Computed values

aqueous-phase [ScCl2(H2O)5]+ (pentagonal dipyramidal, spin singlet) was studied in ωB97M-V/SMD//B3LYP-D4 with no outer waters, where its intrinsic atomic orbital charge on Sc equals 1.23 e, its mean intrinsic atomic orbital charge per Cl ligand equals -0.55 e, its mean intrinsic atomic orbital charge per water ligand equals 0.17 e and its intrinsic atomic orbital charge on the most positive H equals 0.443 e.